DFT results

DFT-PBEsol predicts that a neutral As-on-In antisite (site 3 of 6) in In₆AlAs₆Sb in R3m (42 atoms/cell) (remark: doubtful: it relaxed to a cell whose proportions differ from the given one's by over 8%) has a computed HOMO-LUMO gap of 0.000 eV. DFT-HSE06 gives Rh at the Ga position in TlSe-type InGaTe₂ in I4/mcm (sublattice concentration 1/8) a computed HOMO-LUMO gap of 0.127 eV. DFT-HSE06 gives Zr₂TiPd₂Ni₂As₄ in P1 a computed HOMO-LUMO gap of 0.000 eV. B1WC gives P at the S position (site 3 of 8) in Mg₂HgZn₅S₈ in P3m1 (sublattice concentration 1/24) a computed HOMO-LUMO gap of 0.000 eV. DFT-HSE06 gives Sr at the La position in LaSbP₂ in Cm (sublattice concentration 1/9) a computed HOMO-LUMO gap of 0.000 eV. HSE06+D3(BJ) predicts that P at the S position in In₃Se₂S in C2/m (sublattice concentration 1/6) has a computed HOMO-LUMO gap of 0.000 eV. DFT-r2SCAN gives N at the O position (site 2 of 2) in ZnCr₂SnO₆ in R3 (sublattice concentration 1/24) a computed HOMO-LUMO gap of 0.396 eV. DFT-HSE06 predicts that Pb₂Sn₄S₃Se₃ in P2/m has a computed HOMO-LUMO gap of 0.072 eV. HISS gives a 2D sheet of HfTaS₂Se₂ (remark: doubtful: a missing or small moment may come from starting with too little spin, or none) a computed HOMO-LUMO gap of 0.000 eV. DFT-r2SCAN gives a neutral missing In atom (site 2 of 2) in In₂Al₂BAs₅ in R3m (40 atoms/cell) a computed HOMO-LUMO gap of 0.000 eV. r2SCAN+D3(BJ)-ATM predicts that CdHgSeTe in P-4m2 has a computed HOMO-LUMO gap of 0.119 eV. rev-vdW-DF2 gives Sn₃Sb₄ in P-43m a computed HOMO-LUMO gap of 0.058 eV.